{"compound": "reaction Ru(Me-amd)2(CO)2* → Ru(CH3NC(CH3)NCH2)(Me-amd)(CO)2* + H* on Al-terminated RuAl(100) precovered with 2.5 CH3 per nm²", "system": "1.61 nm² cell, Me-amd: N,N'-dimethylacetamidinate", "method": "harmonic transition-state theory on r²SCAN+rVV10//rev-vdW-DF2", "remark": "the same calculation in rev-vdW-DF2 missed its lab check on clean surfaces' barriers; the barrier may be far too high, as the path may not begin at the reactant's lowest pose; any barrier to entering the layer is left out; may be too fast, as any rise to the separated fragments isn't counted", "log10 of the unblocked reaction probability per gas-surface encounter at 300 °C (no blocking by the layer)": 0.0}
{"compound": "surface reaction RuCl4* → RuCl3* + Cl* on the (110) face of CsCl-type RuSi with mixed Ru–Si termination and 16.5 preadsorbed Ru per nm²", "system": "cell cross-section 0.97 nm^2", "method": "harmonic transition-state theory on r²SCAN+rVV10//rev-vdW-DF2", "remark": "the same calculation in rev-vdW-DF2 missed its lab check on clean surfaces' barriers; the program warned about an electronic state; may be too fast, as any rise to the separated fragments isn't counted; may be bound too weakly, as this method favours another spin", "log10 of the probability of reaction per surface impingement from the gas at 300 °C": 0.0}
{"compound": "reaction SiH2I2* → SiHI2* + H* on Si-terminated PtSi(011) (axes b < a < c) precovered with 3.8 CH3 per nm²", "system": "cell cross-section 1.58 nm^2", "method": "harmonic transition-state theory on r²SCAN+rVV10//rev-vdW-DF2", "remark": "the same calculation in rev-vdW-DF2 missed its lab check on clean surfaces' barriers; any barrier to entering the layer is left out", "log10 of the unblocked reaction probability per gas-surface encounter at 300 °C (no blocking by the layer)": -1.2}
{"compound": "SiH3Cl* scission to SiH2Cl* + H* over Ni-terminated δ-phase Ni2Si (100) (lattice axes b < a < c) carrying 2.9 preadsorbed PF3 per nm²", "system": "cell cross-section 1.05 nm^2", "method": "harmonic transition-state theory on rev-vdW-DF2", "remark": "this method missed its lab check on clean surfaces' barriers", "log10 of the unblocked reaction probability per gas-surface encounter at 300 °C (no blocking by the layer)": 0.0}
{"compound": "reaction Ru(MeCp)2* → Ru(MeCp)* + (MeCp)* on Ru(0001) precovered with 7.5 CO per nm²", "system": "cell cross-section 1.59 nm^2", "method": "harmonic transition-state theory on optB88-vdW//rev-vdW-DF2", "remark": "the same calculation in rev-vdW-DF2 missed its lab check on clean surfaces' barriers; any barrier to entering the layer is left out; may be too fast, as any rise to the separated fragments isn't counted", "log10 of the unblocked reaction probability per gas-surface encounter at 300 °C (no blocking by the layer)": -3.4}
{"compound": "reaction Ir(cod)(Cp)* → Ir(Cp)* + cod* on Ir(111) precovered with 7.4 O per nm²", "system": "1.61 nm² cell, cod: 1,5-cyclooctadiene", "method": "harmonic transition-state theory on RPBE//rev-vdW-DF2", "remark": "any barrier to entering the layer is left out; DFT didn't follow the whole path; may be too fast, as any rise to the separated fragments isn't counted", "log10 of the unblocked reaction probability per gas-surface encounter at 300 °C (no blocking by the layer)": -18.5}
{"compound": "reaction Ti(N(CH3)2)2Cl2* → Ti(N(CH3)2)2Cl* + Cl* on Al-terminated Al3Ti(110) precovered with 17.1 H per nm²", "system": "cell cross-section 1.4 nm^2", "method": "harmonic transition-state theory on r²SCAN+rVV10//rev-vdW-DF2", "remark": "the same calculation in rev-vdW-DF2 missed its lab check on clean surfaces' barriers; the barrier may be far too high, as the path may not begin at the reactant's lowest pose; the layer rearranges into a higher form than its reference, and a lower one may exist; the search may have missed a lower arrangement of the layer; any barrier to entering the layer is left out; may be too fast, as any rise to the separated fragments isn't counted", "log10 of the unblocked reaction probability per gas-surface encounter at 300 °C (no blocking by the layer)": -0.1}
{"compound": "SiH2I2(ad) → SiH2I(ad) + I(ad) on Co/Si-terminated CoSi(100) precovered with CH2CHCH2 at 3.4 × 10¹⁴ cm⁻²", "system": "cell cross-section 1.17 nm^2", "method": "harmonic transition-state theory on RPBE//rev-vdW-DF2", "remark": "the barrier may be too high, as the path starts above the reactants' lowest state; the layer rearranges into a higher form than its reference, and a lower one may exist", "log10 of the unblocked reaction probability per gas-surface encounter at 300 °C (no blocking by the layer)": -17.3}
{"compound": "the reaction Rh(Me-amd)(CO)2* → Rh(CH3NC(CH3)NCH2)(CO)2* + H* on Rh(111) precovered with 6.4 CH3 per nm²", "system": "1.57 nm² cell, Me-amd: N,N'-dimethylacetamidinate", "method": "harmonic transition-state theory on r²SCAN+rVV10//rev-vdW-DF2", "remark": "the same calculation in rev-vdW-DF2 missed its lab check on clean surfaces' barriers; any barrier to entering the layer is left out; the slab's lower magnetic state isn't used; may be too fast, as any rise to the separated fragments isn't counted", "log10 of the unblocked reaction probability per gas-surface encounter at 300 °C (no blocking by the layer)": 0.0}
{"compound": "the reaction RhCl(CO)2* → RhCl(CO)* + CO* on Si-terminated MnP-type RhSi(011) (axes b < a < c) precovered with 12.6 Si per nm²", "system": "1.58 nm² cell", "method": "harmonic transition-state theory on optB88-vdW//rev-vdW-DF2", "remark": "the same calculation in rev-vdW-DF2 missed its lab check on clean surfaces' barriers; the search may have missed a lower arrangement of the layer; only an estimate, as no saddle converged; may be too fast, as any rise to the separated fragments isn't counted", "log10 of the probability of reaction per surface impingement from the gas at 300 °C": 0.0}
{"compound": "HCl* → Cl* + H* on CoAl(110) (Al/Co-terminated) with 7.7 Cl/nm² preadsorbed", "system": "cell cross-section 0.91 nm^2", "method": "harmonic transition-state theory on RPBE//rev-vdW-DF2", "remark": "any barrier to entering the layer is left out; the saddle is mainly another motion than the bond's breaking", "log10 of the unblocked reaction probability per gas-surface encounter at 300 °C (no blocking by the layer)": -8.0}
{"compound": "H-abstraction step of adsorbed Mo((CH3)3CN)2(N(CH3)2)2 on Mo(321) at an Al areal density of 5.4 nm⁻², yielding Mo((CH3)3CN)2(CH3NCH2)(N(CH3)2)* and H*", "system": "cell cross-section 1.67 nm^2", "method": "harmonic transition-state theory on RPBE//rev-vdW-DF2", "remark": "may be too fast, as any rise to the separated fragments isn't counted", "log10 of the probability of reaction per surface impingement from the gas at 300 °C": -24.0}
{"compound": "reaction Ti(CH3)2Cp2* → Ti(CH3)Cp2* + CH3* on Si-terminated C54-TiSi2(111) precovered with 5.5 I per nm²", "system": "cell cross-section 1.82 nm^2", "method": "harmonic transition-state theory on RPBE//rev-vdW-DF2", "remark": "any barrier to entering the layer is left out; no saddle, and the path may rise further; may be too fast, as any rise to the separated fragments isn't counted", "log10 of the unblocked reaction probability per gas-surface encounter at 300 °C (no blocking by the layer)": -15.7}
{"compound": "MoO2Br2* dissociation into MoO2Br* and Br* on the Si-terminated (112) surface of tetragonal MoSi2 with 8.1 preadsorbed Cl atoms per nm²", "system": "cell cross-section 1.24 nm^2", "method": "harmonic transition-state theory on r²SCAN+rVV10//rev-vdW-DF2", "remark": "the same calculation in rev-vdW-DF2 missed its lab check on clean surfaces' barriers; the layer has a lower arrangement that the search missed; the barrier may be far too high, as the path may not begin at the reactant's lowest pose; the saddle has no imaginary mode on a rigid slab; the surface itself rearranges; the layer rearranges into a higher form than its reference, and a lower one may exist; may include a further rebuilding of the surface; may be too fast, as any rise to the separated fragments isn't counted", "log10 of the unblocked reaction probability per gas-surface encounter at 300 °C (no blocking by the layer)": -12.8}
{"compound": "transfer of an N,N'-diisopropylacetamidinato ligand from Al(iPr-amd)Cl2* to the Al/Ni-terminated NiAl(110) surface, leaving AlCl2*", "system": "iPr-amd: N,N'-diisopropylacetamidinate", "method": "harmonic transition-state theory on optB88-vdW//rev-vdW-DF2", "remark": "the same calculation in rev-vdW-DF2 missed its lab check on barriers", "log10 of the probability of reaction per surface impingement from the gas at 300 °C": -0.1}
{"compound": "reaction NiCp(NO)* → Ni(Cp)* + NO* on Si-terminated NiSi2(111) precovered with 2.6 N(CH3)2 per nm²", "system": "cell cross-section 1.15 nm^2", "method": "harmonic transition-state theory on RPBE//rev-vdW-DF2", "remark": "may be too fast, as any rise to the separated fragments isn't counted", "log10 of the unblocked reaction probability per gas-surface encounter at 300 °C (no blocking by the layer)": -14.5}
{"compound": "Si2Cl6(ad) → 2 SiCl3(ad) on Si-terminated NbSi2(10-12), precovered with 7.8 Cl per nm²", "system": "cell cross-section 1.53 nm^2", "method": "harmonic transition-state theory on r²SCAN+rVV10//rev-vdW-DF2", "remark": "the same calculation in rev-vdW-DF2 missed its lab check on clean surfaces' barriers; the surface itself rearranges; counts from the reactant's rearranged layer; the top may be too high, as its layer is in a higher form than the reactant's; only an estimate, as no saddle converged; may be too fast, as any rise to the separated fragments isn't counted", "log10 of the unblocked reaction probability per gas-surface encounter at 300 °C (no blocking by the layer)": -43.3}
{"compound": "the reaction AlH(CH3)2* → Al(CH3)2* + H* on Al/Ir-terminated IrAl(110) precovered with 7.8 Cl per nm²", "system": "1.02 nm² cell", "method": "harmonic transition-state theory on rev-vdW-DF2", "remark": "this method missed its lab check on clean surfaces' barriers; the saddle has no imaginary mode on a rigid slab; the layer rearranges into a higher form than its reference, and a lower one may exist; any barrier to entering the layer is left out; the saddle is mainly another motion than the bond's breaking", "log10 of the unblocked reaction probability per gas-surface encounter at 300 °C (no blocking by the layer)": 0.0}
{"compound": "SiHCl3* ⟶ SiHCl2* + Cl* on a 4.0 nm⁻² Cp-precovered, Si-terminated CoSi2(111) surface", "system": "cell cross-section 1.49 nm^2", "method": "harmonic transition-state theory on RPBE//rev-vdW-DF2", "remark": "the layer has a lower arrangement that the search missed; the barrier may be too low, as DFT didn't follow the whole path", "log10 of the unblocked reaction probability per gas-surface encounter at 300 °C (no blocking by the layer)": -25.8}
{"compound": "the reaction HCl* → Cl* + H* on Si-terminated tetragonal WSi2(112) precovered with 12.1 F per nm²", "system": "1.24 nm² cell", "method": "harmonic transition-state theory on optB88-vdW//rev-vdW-DF2", "remark": "the same calculation in rev-vdW-DF2 missed its lab check on clean surfaces' barriers; the layer has a lower arrangement that the search missed; the surface itself rearranges; the layer rearranges into a higher form than its reference, and a lower one may exist; the search may have missed a lower arrangement of the layer; may include a further rebuilding of the surface; the saddle is mainly another motion than the bond's breaking", "log10 of the unblocked reaction probability per gas-surface encounter at 300 °C (no blocking by the layer)": -6.2}
{"compound": "reaction Cu(P(CH3)3)(acac)* → Cu(CH3C(O)CHC(CH2)O)(P(CH3)3)* + H* on Al-terminated θ-CuAl2(001) precovered with 5.5 C2H5 per nm²", "system": "1.83 nm² cell, acac: acetylacetonate", "method": "harmonic transition-state theory on r²SCAN+rVV10//rev-vdW-DF2", "remark": "the same calculation in rev-vdW-DF2 missed its lab check on clean surfaces' barriers; the surface itself rearranges; the layer rearranges into a higher form than its reference, and a lower one may exist; may be too fast, as any rise to the separated fragments isn't counted", "log10 of the unblocked reaction probability per gas-surface encounter at 300 °C (no blocking by the layer)": -10.4}
{"compound": "reaction Al(CH3)2Cl* → Al(CH3)Cl* + CH3* on Al-terminated γ-TiAl(110) precovered with 8.8 Cl per nm²", "system": "cell cross-section 1.37 nm^2", "method": "harmonic transition-state theory on rev-vdW-DF2", "remark": "this method missed its lab check on clean surfaces' barriers; the layer has a lower arrangement that the search missed; the barrier may be far too high, as the path may not begin at the reactant's lowest pose; the saddle has no imaginary mode on a rigid slab; the surface itself rearranges; counts from the reactant's rearranged layer; the top may be too high, as its layer is in a higher form than the reactant's; the search may have missed a lower arrangement of the layer; may include a further rebuilding of the surface; the layer is metastable; the saddle is mainly another motion than the bond's breaking; may be too fast, as any rise to the separated fragments isn't counted", "log10 of the unblocked reaction probability per gas-surface encounter at 300 °C (no blocking by the layer)": -19.3}
{"compound": "reaction Ni(iPr-dad)2* → Ni(CH3CH(CH3)NCHCHNC(CH3)CH3)(iPr-dad)* + H* on Ni/Si-terminated NiSi(111) precovered with 0.6 iPr-dad per nm²", "system": "1.54 nm² cell, iPr-dad: 1,4-diisopropyl-1,4-diazabutadiene", "method": "harmonic transition-state theory on optB88-vdW//rev-vdW-DF2", "remark": "the same calculation in rev-vdW-DF2 missed its lab check on clean surfaces' barriers; any barrier to entering the layer is left out; may be too fast, as any rise to the separated fragments isn't counted", "log10 of the unblocked reaction probability per gas-surface encounter at 300 °C (no blocking by the layer)": -0.8}
{"compound": "SiH2I2(ads) → SiH2I(ads) + I(ads) on TaSi2(10-12) (Si termination, Br precoverage 7.9 nm⁻²)", "system": "cell cross-section 1.53 nm^2", "method": "harmonic transition-state theory on rev-vdW-DF2", "remark": "this method missed its lab check on clean surfaces' barriers; the layer has a lower arrangement that the search missed; the surface itself rearranges; the layer rearranges into a higher form than its reference, and a lower one may exist; may include a further rebuilding of the surface; only an estimate, as no saddle converged", "log10 of the unblocked reaction probability per gas-surface encounter at 300 °C (no blocking by the layer)": -22.8}